{"compound": "tetragonal B1 S4 Sc5", "space_group": "I4/m, no. 87", "method": "HSE06 hybrid DFT", "calculated band gap [eV]": 0.00}